[RPBE//rev-vdW-DF2] HfCpCl adsorbed on Hf/N-terminated HfN(100) (remark: the same calculation in rev-vdW-DF2 missed its lab check): formation energy (reference phases: Hf(s), CH4(g), HCl(g), H2(g)) = 3.84 eV
[RPBE//rev-vdW-DF2] SiI2OCH(CH3)2* on Si/Ti-terminated Ti5Si3(0001) (remark: the same calculation in rev-vdW-DF2 missed its lab check; the program warned about an electronic state; some starts fell apart, so it may be short-lived): formation energy with gas-phase CH4, H2O, SiH4, HI and H2 molecules as reference = -0.99 eV
[HSE06 hybrid DFT] a-Ga2O3:F_i, at a site where it rests at charge -1 as a fluoride ion, with F bonded to Ga at 1.86 Å, Ga at 1.99 Å, Fermi level at the conduction band minimum, against ½F2 (remark: a learned potential made the glass; not checked against measurements; one site in one model): formation energy of the defect in the -1 charge state = -4.04 eV
[HSE06 hybrid DFT] H interstitial near the 4H-SiC(11-20)/nitrided SiO2 interface, 4.9 Å into the amorphous SiO2 from interface 2, bonded to 1 O at charge +1, bonded to 1 Si at charge -1, Fermi level at the VBM of 4H-SiC, against H2 molecules (remark: one site in one model; not checked against measurements): formation energy, charge state +1 = -0.33 eV, formation energy, charge state 0 = 2.37 eV